DFT results

tetragonal SiGeO4 [I-4]; RS-DDH; median optical transition energy E_med 16.60 eV
Mg4ZnSSe4 [P1]; DFT (PBEsol); median optical transition energy E_med 5.844 eV
rhombohedral cadmium metatitanate; DFT (PBEsol); median optical transition energy E_med 6.051 eV
Ca4SnTe5 [I4/mmm]; HSE06 hybrid DFT; median optical transition energy E_med 4.250 eV